According to HSE, Y on In's site in bixbyite In2O3 (space group Ia-3) (charge +1, spin 1/2, on the In site with 6 O at a mean 2.19 Å, about C2 symmetry, nucleus: In with 6 O at 2.16 to 2.24 Å, 2.24 Å from the atom with the most spin, mean of 2 alike) (remark: the isotropic part lacks core polarization) has an isotropic hyperfine coupling constant a$_{iso}$ for ¹¹⁵In of -52.9 MHz and a ¹¹⁵In dipolar hyperfine coupling T (A∥ = A$_{iso}$ + 2T) of -1.07 MHz.
At the PBEsol on HSE06 geometries level, Ga on Zn's site next to a vacancy of In in InGaZnO4 (space group P2/m) (Ga and Zn ordered in rows, charge -1, spin 1/2, on the In site with 6 O at a mean 2.19 Å, about Cs symmetry, nucleus: In with 6 O at 2.15 to 2.21 Å, 3.83 Å from the atom with the most spin) (remark: the isotropic part lacks core polarization) shows an isotropic hyperfine coupling constant a$_{iso}$ for ¹¹⁵In of -0.91 MHz and a ¹¹⁵In dipolar hyperfine coupling T (A∥ = A$_{iso}$ + 2T) of 0.29 MHz.